{"compound": "MgYAu2Zn2", "space_group": "P-3m1", "method": "r2SCAN meta-GGA", "electron-phonon resistivity at 300 K [micro-ohm cm]": 17.2}
{"compound": "HfNbGaC", "space_group": "P-3m1", "method": "r2SCAN meta-GGA", "electron-phonon resistivity at 300 K [micro-ohm cm]": 39.8}